Simulation summary

| Crystal | Symmetry | System | observed | Theory | Surface formation energy [J/m²] |
|---|---|---|---|---|---|
| CoCu | P2/m, #10 | (001) facet, 12.1 Å thin film | - | GGA-PBEsol | 2.1 |
| KNaSe | F-43m, #216 | (110) facet, 12.9 Å thin film | - | SevenNet-0 (machine-learned potential) | 0.2 |
| Ag3Pd | Pm-3m | (111) surface, 7.1 Å film | - | GGA-PBE | 0.8 |
| Mo | Im-3m | (110) surface, 4.4 Å film | Mo (Im-3m): mean surface energy = 1.96 J/m² (at melting point) | PET-OMat-S (machine-learned potential) | 2.6 |